rhodium tin arsenide (Rh2SnAs) (P2_1/c, No. 14) / r²SCAN / ρ_calc 9.83 g/cm^3 / energy relative to competing phases -62 meV per atom / cohesive energy (E_coh) 4.83 eV atom⁻¹ / DOS at the Fermi level 0.18 per eV per atom
La4Ru3 intermetallic (C2/m, No. 12) / r²SCAN / ρ_calc 8.25 g/cm^3 / energy relative to competing phases 40 meV per atom / cohesive energy (E_coh) 5.18 eV atom⁻¹ / DOS at the Fermi level 0.53 per eV per atom
LaNdTe3 (Pnma) / r2SCAN+rVV10 / ρ_calc 6.60 g/cm^3 / energy relative to competing phases 4 meV per atom
YAs3S6 (R-3) / r2SCAN+rVV10 / ρ_calc 3.23 g/cm^3 / energy relative to competing phases 137 meV per atom / cohesive energy (E_coh) 3.79 eV atom⁻¹
gadolinium nickel oxide (GdNi2O4) (Fd-3m, No. 227) / r2SCAN+U / ρ_calc 6.77 g/cm^3 / energy relative to competing phases 192 meV per atom / DOS at the Fermi level 0.52 per eV per atom
MnZnTeO6 (P-31c, No. 163) / r2SCAN+U / ρ_calc 5.92 g/cm^3 / energy relative to competing phases -12 meV per atom
strontium rhodium oxide (Sr2RhO3) (Immm, No. 71) / r²SCAN / ρ_calc 6.02 g/cm^3 / energy relative to competing phases 14 meV per atom / cohesive energy (E_coh) 5.21 eV atom⁻¹
perovskite potassium zinc fluoride / r²SCAN / ρ_calc 4.05 g/cm^3 / energy relative to competing phases -23 meV per atom / cohesive energy (E_coh) 3.83 eV atom⁻¹ [experiment: density 4.02 g/cm³ (perovskite)]
cadmium scandium sulfide (CdSc8S4) (I4/m, No. 87) / r²SCAN / ρ_calc 3.71 g/cm^3 / energy relative to competing phases 85 meV per atom / cohesive energy (E_coh) 4.76 eV atom⁻¹ / DOS at the Fermi level 0.66 per eV per atom
Ni4TiGeO8 (R3m) / r2SCAN+U / ρ_calc 5.54 g/cm^3
D022 Ga3Hf (I4/mmm, No. 139) / r²SCAN / ρ_calc 9.60 g/cm^3 / energy relative to competing phases -36 meV per atom / cohesive energy (E_coh) 4.15 eV atom⁻¹ / DOS at the Fermi level 0.24 per eV per atom
Li6MgAl2 intermetallic (Pnnm, No. 58) / r²SCAN / ρ_calc 1.28 g/cm^3 / energy relative to competing phases 44 meV per atom / cohesive energy (E_coh) 2.12 eV atom⁻¹ / DOS at the Fermi level 0.36 per eV per atom
Co3Ni8 intermetallic (C2/m, No. 12) / r²SCAN / ρ_calc 9.25 g/cm^3 / energy relative to competing phases 10 meV per atom / cohesive energy (E_coh) 4.65 eV atom⁻¹ / DOS at the Fermi level 0.83 per eV per atom
lanthanum nickel indium boride (La4Ni2InB6) (R-3m, No. 166) / PBEsol / ρ_calc 7.09 g/cm^3 / energy relative to competing phases -8 meV per atom / DOS at the Fermi level 0.36 per eV per atom
Sc4PtZn3 intermetallic (Pmmm, No. 47) / r²SCAN / ρ_calc 6.52 g/cm^3 / energy relative to competing phases 3 meV per atom / cohesive energy (E_coh) 3.93 eV atom⁻¹ / DOS at the Fermi level 0.57 per eV per atom
bismuth copper telluride (BiCuTe2) (P3m1, No. 156) / r²SCAN / ρ_calc 7.39 g/cm^3 / energy relative to competing phases 39 meV per atom / cohesive energy (E_coh) 2.84 eV atom⁻¹
tantalum niobium vanadium telluride (TaNb2VTe8) (P-1, No. 2) / r²SCAN / ρ_calc 7.08 g/cm^3 / energy relative to competing phases 33 meV per atom / cohesive energy (E_coh) 4.12 eV atom⁻¹ / DOS at the Fermi level 0.36 per eV per atom
Al2GeTe (I-42d) / r2SCAN+rVV10 / ρ_calc 3.98 g/cm^3 / energy relative to competing phases -1 meV per atom / cohesive energy (E_coh) 3.76 eV atom⁻¹
Y4Ge2N (I4/mmm, No. 139) / r²SCAN / ρ_calc 5.35 g/cm^3 / energy relative to competing phases 100 meV per atom / cohesive energy (E_coh) 5.30 eV atom⁻¹ / DOS at the Fermi level 0.70 per eV per atom
As2TeSe2 (C2/m, No. 12) / r2SCAN+rVV10 / ρ_calc 5.53 g/cm^3 / energy relative to competing phases 1 meV per atom / cohesive energy (E_coh) 2.89 eV atom⁻¹
Ge3As2Te6 (R-3m, No. 166) / r2SCAN+D4 / ρ_calc 6.28 g/cm^3 / energy relative to competing phases 43 meV per atom [experiment: density 6.29 g/cm³ (trigonal, X-ray density)]
calcium manganese oxide (CaMn2O4) (P2_1/c, No. 14) / r2SCAN+U / ρ_calc 4.10 g/cm^3 [experiment: CaMn2O4 (marokite, Pbcm): density 4.64 g/cm³ (single crystal)]
MgAl2Se2S2 (R-3m) / r2SCAN+rVV10 / ρ_calc 3.18 g/cm^3 / energy relative to competing phases 2 meV per atom / cohesive energy (E_coh) 4.26 eV atom⁻¹
Ag2SiP2 (I-42d, No. 122) / r²SCAN / ρ_calc 5.41 g/cm^3 / energy relative to competing phases 213 meV per atom / cohesive energy (E_coh) 3.34 eV atom⁻¹
Heusler InAg2Tm / r²SCAN / ρ_calc 10.18 g/cm^3 / energy relative to competing phases -30 meV per atom / DOS at the Fermi level 0.33 per eV per atom
copper chromium telluride (Cu3Cr4Te8) (Imm2, No. 44) / r²SCAN / ρ_calc 6.47 g/cm^3 / energy relative to competing phases 12 meV per atom / cohesive energy (E_coh) 3.28 eV atom⁻¹ / DOS at the Fermi level 0.22 per eV per atom
TaW7 intermetallic (P4/mmm, No. 123) / optB86b-vdW / ρ_calc 18.96 g/cm^3 / energy relative to competing phases 0 meV per atom / DOS at the Fermi level 0.34 per eV per atom
calcium chromite (CaCr2O4) (Pnma, No. 62) / r²SCAN / ρ_calc 4.84 g/cm^3 / energy relative to competing phases -68 meV per atom / cohesive energy (E_coh) 5.64 eV atom⁻¹ [experiment: density 4.87 g/cm³ (β)]
AsTeS3 (P2_1/m, No. 11) / r2SCAN+rVV10 / ρ_calc 4.05 g/cm^3 / energy relative to competing phases 133 meV per atom / cohesive energy (E_coh) 2.91 eV atom⁻¹ / DOS at the Fermi level 0.32 per eV per atom